DFT results

With DD-PBE0 on HSE06 geometries, we obtain for interstitial Ru in diamond cubic Si (Fd-3m) (charge -1, spin 1/2, about D2d symmetry) a net spin magnetization summed over all Ru sites of 0.52 electrons and a net spin magnetization summed over all Si sites of 0.48 electrons.